{"compound": "AlRuBi2O6", "space_group": "I4/m", "method": "LAK", "N(E) within ~0.2 eV of E_F [states/eV per atom]": 0.405, "spin polarization around the Fermi energy [%]": -96.51, "max. atomic spin moment m_s [μ_B]": 0.779}
{"compound": "TiMoN2", "space_group": "P-3m1", "method": "PBE", "N(E) within ~0.2 eV of E_F [states/eV per atom]": 0.290}
{"compound": "Mn6O", "space_group": "P-31m", "method": "PBE", "N(E) within ~0.2 eV of E_F [states/eV per atom]": 1.128}
{"compound": "WN", "space_group": "P-62m", "method": "PBE", "N(E) within ~0.2 eV of E_F [states/eV per atom]": 0.812}
{"compound": "Sn3NbS8", "system": "atomically thin sheet, +1% in-plane biaxial strain", "method": "r2SCAN", "N(E) within ~0.2 eV of E_F [states/eV per atom]": 0.357}
{"compound": "Ni3PtGeSi3", "space_group": "Pm", "system": "shear strain of +4.5% between the [010] and [100] directions", "method": "PBE", "N(E) within ~0.2 eV of E_F [states/eV per atom]": 0.296, "E(ε) − E(0) [meV/atom]": 8.826, "shear stress [GPa]": 4.562}
{"compound": "simple cubic antimony", "system": "at 1 gigapascals", "method": "PBEsol", "remark": "doubtful", "N(E) within ~0.2 eV of E_F [states/eV per atom]": 0.494}
{"compound": "MnP-type iron arsenide", "space_group": "Pnma", "system": "+1.6% (001) biaxial strain", "method": "LDA", "remark": "doubtful", "N(E) within ~0.2 eV of E_F [states/eV per atom]": 0.351}
{"compound": "L21 GaCoFe2", "method": "WC", "N(E) within ~0.2 eV of E_F [states/eV per atom]": 1.136, "average Fermi velocity [10⁵ m/s]": 2.743, "spin polarization around the Fermi energy [%]": -58.06, "max. atomic spin moment m_s [μ_B]": 2.191}
{"compound": "Sn2Al2Ba3", "space_group": "Immm", "system": "+2.4% (001) biaxial strain", "method": "AM05", "N(E) within ~0.2 eV of E_F [states/eV per atom]": 0.373}
{"compound": "NiPdCoMn", "space_group": "Pmm2", "system": "-1% (001) biaxial strain", "method": "LDA", "N(E) within ~0.2 eV of E_F [states/eV per atom]": 1.669, "average Fermi velocity [10⁵ m/s]": 1.610, "spin polarization around the Fermi energy [%]": 3.31, "max. atomic spin moment m_s [μ_B]": 2.456, "E(ε) − E(0) [meV/atom]": 2.676, "mean biaxial stress (tension positive) [GPa]": -3.612}
{"compound": "AuScSe2", "space_group": "I41/amd", "system": "on the lattice of AgScSe2", "method": "WC", "N(E) within ~0.2 eV of E_F [states/eV per atom]": 0.257}